First-principles data

| crystal | symmetry | case | method | remark | result |
|---|---|---|---|---|---|
| AlIn2BSb4 | Amm2 | - | hybrid DFT (HSE06) | - | volume 29 Å³/atom |
| Ba3Lu2O7 | I4/mmm | - | r2SCAN+SOC | - | density of states within about 0.4 eV of the Fermi level 0.851 states/eV per atom |
| TiHfSe2Te2 | Pm | (100) in-plane biaxial strain of +0.5% | r2SCAN+rVV10 | - | density of states within about 0.2 eV of the Fermi level 0.280 states/eV per atom; energy relative to the unstrained cell 0.422 meV/atom; mean in-plane stress, positive in tension 0.575 GPa |
| K3F2Br | Immm | - | hybrid DFT (HSE06) | - | formation energy -2.5 eV/atom |
| PtSrO3 | P6_3mc | same cell size and shape as SrNiO3 | DFT (PBEsol) | doubtful: the gap is so narrow that the bands may be crossed or inverted | computed band gap 0.1 eV |
| PdAg | P3m1 | - | DFT (r2SCAN) | - | density of states within about 0.2 eV of the Fermi level 0.672 states/eV per atom; mean Fermi velocity 4.687 10⁵ m/s; Drude plasma energy (mean over directions) 5.806 eV; Drude plasma energy (in the basal plane) 6.074 eV; Drude plasma energy (along c) 5.228 eV; resistivity times mean free path, ρλ (mean over directions) 9.468 10⁻¹⁶ Ω m² |
| AlCoIrSc | I-4m2 | - | DFT (PBEsol) | - | volume 14 Å³/atom |
| Ga3AlP2Sb2 | Pm | - | DD-RSH-CAM | - | computed band gap 0.9 eV |